Calculated properties

Within DFT-r2SCAN, Be2SnSiP4 (No. 115) is found to have a V/N of 18.3 Å3/atom. Within DFT-r2SCAN, L12 Pd3Sn is found to have a bulk modulus of 167 GPa. NbVAl2 (No. 123) was studied in DFT-r2SCAN, where its net magnetization equals 0.00 Bohr magnetons per atom. Within DFT-HSE06, BeGaAsTe (No. 160) is found to have a N_v*K* (electrons, HSE06) of 1, a smallest principal electron effective mass (HSE06) of 0.10 m_0, a largest principal electron effective mass (HSE06) of 0.18 m_0, a min[E_CB2(k) − E_CB1(k)] for k near the CBM (HSE06) of 0.40 eV, an assured n-type complexity factor calculated with the HSE06 hybrid functional of 1 and an assured HSE06 electron DOS effective mass of 0.12 m_0. Within DFT-r2SCAN, the TaNbN3 (10-14) surface (No. 148) is found to have a surface energy σ of 1.61 J/m². Al6Sb4O15 (No. 143) was studied in DFT-r2SCAN, where its E_form equals -2.54 eV atom⁻¹. ZnAl4ON4 (No. 36) was studied in DFT-r2SCAN, where its E_form equals -1.65 eV atom⁻¹. Ca6Ti3Ta5N14 (No. 10) (wavelength: 555, thickness: 200) was studied in r2SCAN, from the optical spectrum, where its ħω_p (Drude) equals 4.13 eV. Within r2SCAN+rVV10, MgGa2SiAs4 (No. 82) is found to have a net magnetization of 0.00 Bohr magnetons per atom. Within DFT-r2SCAN, Mg5Ag2Sb4 (I-4) is found to have an E_form of -0.36 eV atom⁻¹. The (001) surface of NOF (Pnma) was studied in r2SCAN+rVV10, where its surface energy σ equals 0.16 J/m². Within Boltzmann equation in r2SCAN+rVV10, CrVO2(OH)2 (No. 12) (temperature: 300) is found to have a r2SCAN+vdW average phonon linewidth-to-frequency ratio at 300 K of 0.5 % and an off-diagonal fraction κ_OD/κ_L at 300 K (BTE, r2SCAN) of 0.25 %. NaSc4B4O2N (No. 164) was studied in DFT-r2SCAN, where its V/N equals 10.8 Å3/atom. Within DFT-HSE06, MnPt3O6 (Cmmm) (temperature: 300) is found to have a four-phonon scattering fraction for heat-carrying phonons at 300 K (BTE, HSE06) of 7.8 % and a HSE06 BTE mean free path Λ_50 at 50% thermal conductivity accumulation at 300 K of 188.9 nm. Within DFT-HSE06, PtSnO3 (No. 148) is found to have a calculated energy band gap of 1.93 eV. Within r2SCAN+rVV10, Cs4Te2Se3S (Pm) is found to have a maximum acousto-optic figure of merit M_2 for longitudinal waves of 15999.9 10⁻¹⁵ s³/kg, a Brillouin figure (n⁷p²/ρv)_max of 12136.1 10⁻⁹ m² s/kg, a dn_avg/dP of 351.04 10⁻³ per GPa and a maximum stress-optic coefficient of 858.5 per TPa. Pb2CdMn2Se3Br4 (No. 12) was studied in r2SCAN+U+rVV10, where its crystal density equals 6.27 g/cm³ and its energy relative to competing phases equals 32 meV atom⁻¹. Within DFT-r2SCAN, WRe9Ru2Os3 (No. 189) is found to have an E_form of -0.03 eV atom⁻¹. Within AMSET without the carriers' screening of phonons (r2SCAN's bands fitted to HSE06's, with spin-orbit coupling), InSiTe3 (No. 148) (temperature: 600, bands: hse06, carriers: electrons, doping: 19) is found to have a Fröhlich scattering rate for electrons in the pristine material at 600 K of 118.4 per ps and a thermoelectric power from AMSET for 10¹⁹ electrons/cm³ at 600 K of -424 uV/K. Within anisotropic Eliashberg theory in r2SCAN, Y3InN2 (No. 194) (spin-orbit: if heavy) is found to have a T_c (anisotropic Eliashberg, r2SCAN, any SOC correction included) of 3.6 K. Nb4CP3 (No. 194) was studied in DFT-PBEsol, where its crystal density equals 6.87 g/cm³, its energy relative to competing phases equals 27 meV atom⁻¹ and its total density of states (TDOS) at E_F equals 0.29 per eV per atom. Within r2SCAN+rVV10, Cs2Cd4ZnSnSe8 (C2/c) is found to have a calculated energy band gap of 1.36 eV. The (20-1) surface of CsMnGaF7 (C2) was studied in DFT-r2SCAN (remark: perhaps lowered by a distortion), where its surface energy σ equals 0.60 J/m². Experimentally, SnSe (orthorhombic distorted rock salt, Pnma) has a thermal conductivity of 0.02 W/(cm K) (300 K). π-SnSe (P213) (temperature: 300) was studied in DFT-r2SCAN, where its largest principal value of the r2SCAN BTE lattice thermal conductivity tensor at 300 K equals 0.62 W/(m·K), its average lattice thermal conductivity κ_L at 300 K without isotope scattering (Boltzmann transport equation, r2SCAN) equals 0.62 W/(m·K), its τ_4ph⁻¹/τ_tot⁻¹ for heat-carrying modes (r2SCAN-BTE, T = 300 K) equals 6.3 %, its κ-weighted median phonon MFP (r2SCAN, BTE, 300 K) equals 38.7 nm, its r2SCAN phonon thermal conductivity in the a direction at 300 K from Boltzmann transport theory equals 0.62 W/(m·K) and its κ_lat,b (300 K, BTE, r2SCAN) equals 0.62 W/(m·K).